Calculated properties

crystal	system	functional	remark	base-10 logarithm of the unimolecular rate constant from the adsorbed state in s⁻¹ at 250 °C
amorphous Si3N4 surface with 4.3 NH2 nm⁻² and 4.3 NH nm⁻²	reaction N-H* + Mo(MeCp)(CO)2(NO) → N-Mo(CO)2(NO)* + MeCpH (Mo(MeCp)(CO)2(NO) = dicarbonyl(methylcyclopentadienyl)(nitrosyl)molybdenum) at a full inhibitor layer of acetylacetone (enol) (bound by Hacac + NH2* → C5H7O2* + NH3; 3.4 per nm²), at a gas pressure of 10 Pa, in a 1.16 nm² simulation cell	transition-state theory on rev-vdW-DF2//r²SCAN+rVV10	not checked against measurements; from a constrained structure, not a true saddle; its edge-sharing tetrahedra may be unusually reactive; one patch of a glass that a learned potential made; the slab has a lower form; with estimated vibrations	-43.7
amorphous SiO2 with 4.1 OH per nm², carrying the product of O-H* + Ru(EtCp)(dmpd) → O-Ru(EtCp)* + Hdmpd	reaction Ru(EtCp)* + H2 → RuH(EtCp)* + H* (with that H on an atom that held the fragment), at a gas pressure of 10 Pa, in a 1.45 nm² simulation cell	transition-state theory on rev-vdW-DF2//r²SCAN+rVV10	not checked against measurements; one patch of a glass that a learned potential made; the precursor's own reaction is doubtful; the reference surface isn't in its lowest form; the reference surface relaxed to a lower form; the slab has a lower form	5.0
clean W(110) surface	reaction [C2H6N]* + HfCp(OMe)3 → OMe* + [C2H6N]Hf(C5H5)(OMe)2 (HfCp(OMe)3 = (cyclopentadienyl)trimethoxohafnium) at a full inhibitor layer of bis(dimethylamino)dimethylsilane (bound by SiMe2(NMe2)2 → SiC4H12N* + C2H6N*; 1.3 per nm²), at a gas pressure of 10 Pa, in a 1.48 nm² simulation cell	transition-state theory on optB88-vdW//r²SCAN+rVV10	not checked against measurements; a structure isn't fully relaxed; from a constrained structure, not a true saddle; with estimated vibrations	-8.2
non-crystalline Al2O3 with 7.2 surface OH groups per square nanometer	reaction Mo(C6H6)2 → Mo(C6H6)* + C6H6 at a full inhibitor layer of aniline (bound by aniline + OH* → C6H6N* + H2O; 4.5 per nm²), less one molecule per cell,, at a gas pressure of 10 Pa, in a 1.11 nm² simulation cell	transition-state theory on HSE06-D3(BJ)//r²SCAN+rVV10	not checked against measurements; from a constrained structure, not a true saddle; one patch of a glass that a learned potential made; the constraint may raise the top; the slab has a lower form; with estimated vibrations	-34.3
non-crystalline HfO2 with 6.7 surface OH groups per square nanometer	reaction C3H9Si* + H2O → C3H10OSi + H* at a full inhibitor layer of hexamethyldisilazane (bound by SiMe3(NHSiMe3) + H* → SiC3H9* + SiC3H11N; 2.5 per nm²), at a gas pressure of 10 Pa, in a 1.19 nm² simulation cell	transition-state theory on HSE06-D3(BJ)//r²SCAN+rVV10	r2SCAN+rVV10 missed its lab check on layers' densities and losses; one patch of a glass that a learned potential made; with estimated vibrations	-7.2